First-principles data

Crystal & Symmetry & Case & Functional & Remark & Result \\
\hline
Al₃GaN₂Sb₂ & Cmm2, orthorhombic & - & r²SCAN & - & N(E) within ~0.2 eV of E_F 0.201 states/eV per atom \\
Zr2Al & I4/mcm & - & mBEEF & - & N(E) within ~0.2 eV of E_F 1.060 states/eV per atom \\
dicobalt carbide & Pnnm, orthorhombic & biaxial ε_∥ = -0.75%, (001) plane & r²SCAN & - & N(E) within ~0.2 eV of E_F 0.872 states/eV per atom; E(ε) − E(0) 1.408 meV atom⁻¹; mean in-plane stress σ_∥ (positive = tensile) -3.501 GPa \\
Al₇Cu & P4/mmm, tetragonal & in the AgAl₇ lattice & LDA & doubtful & N(E) within ~0.2 eV of E_F 0.369 states/eV per atom \\